Calculated properties

We ran HSE06 on B2 CoFe (No. 221) (-1% biaxial strain in the (111) plane) (remark: without LO-TO splitting) and found that its highest zone-center phonon is 288 cm⁻¹.
We ran PBEsol on BiNbTiV (No. 139) (-1% biaxial strain in the (100) plane) (remark: without LO-TO splitting) and found that its highest zone-center phonon is 259 cm⁻¹.